vdW-DF-cx gives a (001) slab of O2Zr (about 14 Å thick, with S for the outermost O) a valence band maximum below the vacuum level of 6.6 eV.